Computed values

compound & space group & case & method & remark & residual resistivity of one spin channel alone (spin parallel to the starting moments) [μΩ cm] & residual resistivity of one spin channel alone (spin antiparallel to the starting moments) [μΩ cm] \\
\hline
Ru2Al3 & I4/mmm & antisite mixing between the sublattices, order parameter η = 0.75 (η = 1 ordered, η = 0 random), parallel initial spins, ions fixed at their sites, isotropic average over directions & PBEsol + Kubo-Greenwood & not checked against measurements; the true value may be far higher, owing to localization; relaxed without spin & 590 & 580 \\
cobalt monosilicide & P213 & C atoms randomly occupying interstitial sites, c = 6.2/100 per lattice site, FM starting guess, static ions, averaged over current directions & r2SCAN + Kubo-Greenwood on PBEsol geometries & not checked against measurements; unreliable and perhaps mostly an artifact, as the method gives even the perfect crystal a sizable resistivity; the host has few or slow carriers, so it may be off severalfold; the interstitials may not be on their most stable site; another site could change it twofold or more; a cell changed shape, which a film might not allow; not fully relaxed; this functional tends to overestimate metals' moments & 760 & 860 \\
Al2Ti & Cmmm & randomly placed Ti atoms on Al sites, 6.2 per 100 lattice sites, or 9% of the Al sites, begun with parallel moments, atoms at rest, averaged over directions & r2SCAN + Kubo-Greenwood on PBEsol geometries & this functional tends to overestimate metals' moments; relaxed without spin & 280 & 250 \\
a-Ni3Si & - & melt-quench structure, initially aligned spins, no thermal disorder & LDA + Kubo-Greenwood on PBEsol geometries & the same calculation in PBEsol missed its lab check on glasses; one sample is partly crystalline; a learned potential made the glass & 180 & 180 \\